DFT results

At the DFT-r2SCAN level, the (110) face of Cu<sub>2</sub>ScO<sub>4</sub> (C2/c, monoclinic) (outermost layer a half layer of Cu, subsurface ScO, from the bulk band edges) shows an electron affinity χ of 5.7 eV.
At the DFT-HSE06 level, the (110) face of Cu<sub>2</sub>CdSiTe<sub>2</sub>S<sub>2</sub> (C2, monoclinic) (outermost layer a half layer of Cd, subsurface S, from the bulk band edges) shows an electron affinity χ of 4.0 eV.
At the DFT-r2SCAN level, the (211) face of Zr<sub>3</sub>SnO<sub>8</sub> (P-43m, cubic) (outermost layer a half layer of O, subsurface O, ZrSnO (out of ZrSnO<sub>2</sub>) and 2 Zr, from the bulk band edges) shows an electron affinity χ of 3.3 eV.
According to DFT-r2SCAN, the (121) surface of YCrS3 (Pnma) (ending in S (out of 3 S) over 2 S (out of 3 S) and S, from the bulk band edges) has an electron affinity χ of 5.3 eV.
At the DFT-r2SCAN level, the (001) surface of K2NiF4-type Ca2SiO4 (I4/mmm) (ending in O over Ca, from the bulk band edges) shows an electron affinity χ of -0.8 eV.
At the DFT-HSE06 level, the (101) face of ordered Sr<sub>0.5</sub>Ca<sub>0.5</sub>ZnF<sub>4</sub> (I-4, tetragonal) (outermost layer F, subsurface Zn, F, F and SrF, from the bulk band edges) shows an electron affinity χ of 2.3 eV.
According to DFT-HSE06, the (001) face of Ti<sub>2</sub>Pt<sub>2</sub>GaSb (I-42d, tetragonal) (outermost layer Ti<sub>2</sub>GaSb, subsurface 2 Pt, from the bulk band edges) has an electron affinity χ of 3.2 eV.
According to DFT-r2SCAN, the (100) face of NdHO (neodymium hydride oxide) (P4/nmm, tetragonal) (outermost layer Nd<sub>2</sub>H<sub>2</sub>O<sub>2</sub>, subsurface HO, from the bulk band edges) (remark: 4f levels left out) has an electron affinity χ of 1.7 eV.
According to DFT-HSE06, the (0001) face of SrBi<sub>2</sub>O<sub>6</sub> (P6<sub>3</sub>/mcm, hexagonal) (outermost layer a half layer of Sr, subsurface 3 O, from the bulk band edges) has an electron affinity χ of 3.7 eV.
According to DFT-HSE06, the (001) face of Ga<sub>2</sub>AlAsSe<sub>3</sub> (Cm, monoclinic) (outermost layer a half layer of Ga, subsurface Se, from the bulk band edges) has an electron affinity χ of 4.2 eV.
According to DFT-r2SCAN, the (001) face of CaS<sub>3</sub>O<sub>10</sub> (P2<sub>1</sub>/c, monoclinic) (outermost layer O (out of 3 O), subsurface O, S, O, 2 O (out of 3 O), SO, O, O, CaO<sub>2</sub>, 2 S, CaO<sub>2</sub>, O, O, SO, 3 O, O, S, O, O, S, O, 3 O, SO and 2 O, from the bulk band edges) has an electron affinity χ of 3.2 eV.
According to DFT-HSE06, the (110) face of Sc<sub>2</sub>GeO<sub>5</sub> (C2/c, monoclinic) (outermost layer O, subsurface 2 O, from the bulk band edges) has an electron affinity χ of 1.9 eV.